Calculated properties

When MoOF4 adsorbed on a full inhibitor layer of acetic acid (bound by AcOH + OH* → C2H3O2* + H2O; 3.4 per nm²), less one molecule per cell, on amorphous SiO2 with 4.1 OH per nm² (1.45 nm² cell) is calculated with r2SCAN+rVV10 (remark: one patch of a glass that a learned potential made; the slab has a lower form), the shortest Mo–O distance between the molecule and the surface (Mo in the molecule, O in the surface) is 2.35 angstrom, the height of the precursor Mo atom above the topmost heavy atom of the undisturbed layer is -1.5 angstrom and the net QTAIM (Bader) charge of the adsorbed species is -0.09 e.